Calculations on AcScTeO₆ (space group P312, No. 149) (under uniaxial strain of -1% in the [0001] direction) with r2SCANh yield a computed smallest direct gap of 4.632 eV, an energy relative to the unstrained cell of 0.535 meV/atom and a uniaxial stress, positive in tension of -1.162 GPa. With HSE, we obtain for Li₇O₂Cl₃ (space group I4/mmm, No. 139) (pressure: 1.5 GPa) a computed band gap of 6.74 eV. With LDA, we obtain for GeAs₄STe₆ (space group P3̄m1, No. 164) (remark: doubtful: the gap is so narrow that the bands may be inverted) a hole mass (harmonic mean over directions) of 0.057 m_e. Calculations on CsBr (space group P6₃/mmc, No. 194) (with the lattice vectors of CsI) with r²SCAN yield a lowest optical phonon at the zone centre (negative if imaginary) of 20.63 cm⁻¹. Calculations on PbSc₂RuO₆ (space group R3, No. 146) with GGA-PBEsol (remark: doubtful: two programs disagree under PBEsol) yield a largest spin moment on one atom of 1.156 μB. Calculations on Si₂GeC (space group P4̄m2, No. 115) with AM05 yield a volume of 15.0 Å³ per atom. With HSE, we obtain for InGaAl₂N₄ (space group R3̄m, No. 166) (pressure: 20 GPa) a computed smallest direct gap of 4.435 eV. With SevenNet-l3i5 (machine-learned potential), we obtain for Sc3Al4Ge2 (space group P-62m) an elastic constant C44 of 32.54 GPa, a Poisson's ratio (Hill average) of 0.331, a longitudinal speed of sound in a polycrystal of 5.558 km/s, a transverse speed of sound in a polycrystal of 2.797 km/s and an elastic Debye temperature of 355.4 K. With HISS, we obtain for Ca₂Pd₃Si (space group R3̄m, No. 166) a volume of 18.4 Å³ per atom. With GGA-PBEsol, we obtain for SnPtO₄ (space group P2/m, No. 10) a computed band gap of 0.46 eV. With HSEsol+SOC, we obtain for Ca2AgZn3 (space group R-3m) a computed band gap of 0.00 eV. Calculations on Cs₂PbClI₃Br₂ (space group Fmm2, No. 42) with PET-OMat-S (machine-learned potential) yield a formation energy of -1.16 eV per atom.